First-principles data

ordered SrCaSi0.5Ge0.5 (Pmn21), lanthanum incorporated on the calcium sublattice (La_Ca) (next to 1 Ge and 3 Si), site fraction 1/8 by DFT-PBEsol => substitution energy E_sub 0.3 eV